Task: estimate the PW6B95-D3(BJ)//ωB97X-D3(BJ) result for the metathesis reaction AlH(C2H5)2 + SiH4 → AlH2(C2H5) + SiH3CH2CH3 in the gas phase (remark: not checked against measurements).
Answer: enthalpy of the singlet transition state relative to the separated reactants at 298 K 72.9 kJ mol⁻¹

Q: What does PW6B95-D3(BJ)//ωB97X-D3(BJ) give for the gas-phase reaction Ta(CH3O)2I3 + CH3OH → Ta(CH3O)3I2 + HI (remark: the same calculation in ωB97M-V missed its lab check on activation energies)?
A: The enthalpy of the singlet transition state relative to the separated reactants at 298 K is 3.1 kJ mol⁻¹.

Task: estimate the r2SCAN-D4//ωB97X-D3(BJ) result for gas-phase protolytic ligand exchange between ReF6 and (CH3)3CNH2 forming Re((CH3)3CNH)F5 and HF (remark: the same calculation in ωB97M-V missed its lab check on activation energies; strong spin-orbit coupling is left out).
Answer: activation enthalpy ΔH‡ at 298 K for the doublet pathway from isolated reactants 35.8 kJ mol⁻¹

Task: estimate the PBE0-D3(BJ)//ωB97X-D3(BJ) result for the gas-phase reaction SiF3CH3 + HF → SiF4 + CH4 (remark: the same calculation in ωB97M-V missed its lab check on activation energies).
Answer: enthalpy of the singlet transition state relative to the separated reactants at 298 K 136.7 kJ mol⁻¹

Task: estimate the r2SCAN-D4//ωB97X-D3(BJ) result for the gas-phase reaction In(CH3)2F + HF → In(CH3)F2 + CH4 (remark: the same calculation in ωB97M-V missed its lab check on activation energies).
Answer: enthalpy of the singlet transition state relative to the separated reactants at 298 K 10.0 kJ mol⁻¹

Task: estimate the ωB97M-V//ωB97X-D3(BJ) result for the gas-phase reaction MoCp2 + Si(OOH)(OSiH3)3 → MoH(OOSi(OSiH3)3)Cp2 (second reactant: a molecular model of a hydroperoxide; surface modeled: silica) (remark: not checked against measurements).
Answer: enthalpy barrier at 298 K with respect to the free reactants on the triplet potential energy surface 43.3 kJ mol⁻¹

Q: What does PBE0-D3(BJ)//ωB97X-D3(BJ) give for the gas-phase abstraction Al(C2H5)3 + O → Al(C2H4)(C2H5)2 + OH (remark: the same calculation in ωB97M-V missed its lab check on activation energies; the saddle lies below the separated products)?
A: The enthalpy barrier at 298 K with respect to the free reactants on the triplet potential energy surface is -174.8 kJ mol⁻¹.

Task: estimate the PW6B95-D3(BJ)//ωB97X-D3(BJ) result for the vapor-phase oxidative addition (OA) step CuCl + HBr → CuHBrCl (remark: the same calculation in ωB97M-V missed its lab check on activation energies).
Answer: enthalpy barrier at 298 K with respect to the free reactants on the triplet potential energy surface 218.3 kJ mol⁻¹

Task: estimate the r2SCAN-D4//ωB97X-D3(BJ) result for the gas-phase silylation NbH3Cp2 + Si2H6 → NbH2(SiH3)Cp2 + SiH4 (remark: not checked against measurements).
Answer: enthalpy of the singlet transition state relative to the separated reactants at 298 K 179.2 kJ mol⁻¹

Task: estimate the PBE0-D3(BJ)//ωB97X-D3(BJ) result for the gas-phase abstraction SiCl(CH3)3 + CF3 → SiCl(CH2)(CH3)2 + CHF3 (remark: the same calculation in ωB97M-V missed its lab check on activation energies).
Answer: activation enthalpy ΔH‡ at 298 K for the doublet pathway from isolated reactants 27.5 kJ mol⁻¹

Task: estimate the PBE0-D3(BJ)//ωB97X-D3(BJ) result for the gas-phase protolysis HfFI3 + HI → HfI4 + HF (remark: the same calculation in ωB97M-V missed its lab check on activation energies).
Answer: enthalpy of the singlet transition state relative to the separated reactants at 298 K 33.2 kJ mol⁻¹

Q: What does r2SCAN-D4//ωB97X-D3(BJ) give for the gas-phase protolysis MoHCp(CO)3 + HCl → MoCpCl(CO)3 + H2 (remark: the same calculation in ωB97M-V missed its lab check on activation energies)?
A: The enthalpy of the singlet transition state relative to the separated reactants at 298 K is 134.2 kJ mol⁻¹.

Q: What does PW6B95-D3(BJ)//ωB97X-D3(BJ) give for the gas-phase protolysis Ir(acac)(cod) + H2O2 → Ir(OOH)(cod) + Hacac (Hacac: acetylacetone (enol), acac: acetylacetonate, cod: 1,5-cyclooctadiene) (remark: the same calculation in ωB97M-V missed its lab check on activation energies; the saddle lies below the separated products)?
A: The enthalpy of the singlet transition state relative to the separated reactants at 298 K is 40.4 kJ mol⁻¹.

Q: What does ωB97M-V//ωB97X-D3(BJ) give for the gas-phase reaction NbH2Cl3 + H2 → NbH3Cl2 + HCl (remark: this method missed its lab check on activation energies)?
A: The enthalpy of the singlet transition state relative to the separated reactants at 298 K is 116.0 kJ mol⁻¹.

Q: What does PW6B95-D3(BJ)//ωB97X-D3(BJ) give for the gas-phase reaction SiHFI2 + HF → SiF2I2 + H2 (remark: the same calculation in ωB97M-V missed its lab check on activation energies)?
A: The enthalpy of the singlet transition state relative to the separated reactants at 298 K is 127.8 kJ mol⁻¹.

Q: What does PW6B95-D3(BJ)//ωB97X-D3(BJ) give for the vapor-phase conversion of ZrCl4 and GeH3 into ZrCl3 and GeH3Cl by an abstraction mechanism (remark: the same calculation in ωB97M-V missed its lab check on activation energies; the saddle lies below the separated products)?
A: The activation enthalpy ΔH‡ at 298 K for the doublet pathway from isolated reactants is 38.6 kJ mol⁻¹.